Task: estimate the r²SCAN result for Co4Zn9 (I-43m, no. 217).
Answer: magnetic moment 0.49 μB per atom

Task: estimate the r²SCAN+U result for CrWO4 (P21/c).
Answer: magnetic moment 0.67 μB per atom

Task: estimate the r²SCAN result for Mn2TaGa (P4/mmm, no. 123).
Answer: magnetic moment 1.05 μB per atom

Task: estimate the r²SCAN result for La2FeB10 (Pbam, no. 55).
Answer: magnetic moment 0.00 μB per atom

Q: What does r²SCAN+rVV10 give for CsZnNpS3 (Cmcm)?
A: The magnetic moment is 0.67 μB per atom.

Q: What does r²SCAN+U give for LiCrF4 (P2_1/c, no. 14)?
A: The magnetic moment is 0.00 μB per atom.

Q: What does r²SCAN+U give for LiMgMoCl6 (P-31c)?
A: The magnetic moment is 0.00 μB per atom.

Task: estimate the r²SCAN+U result for KGdNiO3 (Cmcm, no. 63).
Answer: magnetic moment 0.00 μB per atom